Calculated properties

SiH3SiHSiH3 adsorbed on Ru/Si-terminated CsCl-type RuSi(110) precovered with 3.1 PF3 per nm², 0.97 nm² cell
functional: rev-vdW-DF2
remark: an adsorbate has partly split; an adsorbed state may be short-lived
shortest bond from adsorbate Si to surface Ru: 2.39 Å
shortest bond from adsorbate Si to surface Si: 2.89 Å
shortest bond from adsorbate H to surface Ru: 1.73 Å
longest Si-H bond length within the adsorbate: 1.69 Å
longest Si-Si bond length within the adsorbate: 2.87 Å